DFT results

compound; space group; theory; result
Hf3N4; C2/m, No. 12; r2SCAN shifted to the HSE06 gap; "refractive index n (λ → ∞) 2.81; high-frequency dielectric constant 7.89; refractive index at a wavelength of 589 nm 3.10; optical birefringence (λ → ∞) 0.205; optical anisotropy Δn (589 nm) 0.272; E_onset (direct absorption, α = 1/μm) 2.15 eV"
Na8EuSn6; P21/m; r2SCAN; calculated band-gap energy 0.00 eV
LaRuSn; C2/m, No. 12; r2SCAN; "average Bader charge of La 1.30 e; average Bader charge of Ru -0.99 e; average Bader charge of Sn -0.31 e"
Mn2Au6In; C2/m, No. 12; r2SCAN; "magnitude of the In quadrupole coupling constant 87.9 MHz; highest NQR transition frequency for In 14.3 MHz"
ErBiI6; C2, No. 5; r2SCAN+rVV10; "effective mass of electrons at an angle of 3° to [101] 0.58 mₑ; effective mass of electrons along the crystallographic b axis 3.0 mₑ; effective mass of electrons at an angle of 3° to [10−1] 3.2 mₑ"
Ca2Pd2Cu; C2/c; r2SCAN; DOS(EF) 0.30 per eV per atom
Sc2MoMn; P4mm; r2SCAN; "ratio of absorption cross-section to particle volume for a small sphere suspended in water at wavelengths of 400 to 700 nm 15 μm²/μm³; ratio of absorption cross-section to particle volume for a small sphere suspended in water at wavelengths of 700 to 1350 nm 4.4 μm²/μm³"
half-Heusler MgNiBi; -; r2SCAN; "plasma energy 5.77 eV; rms Fermi velocity ⟨v_F²⟩^(1/2) 7.31 ×10⁵ m/s; ρλ 11.1 ×10⁻¹⁶ Ω m²"